{"compound": "Mg₃TaN₃", "space_group": "Cmcm, orthorhombic", "system": "+2% biaxial strain in the (100) plane", "method": "DFT (PBEsol)", "lowest optical phonon at the zone centre (negative if imaginary) [cm⁻¹]": 38.33}
{"compound": "LaAuO₂", "space_group": "R3̄m, rhombohedral", "method": "DFT (PBEsol)", "volume [Å³ per atom]": 18.9}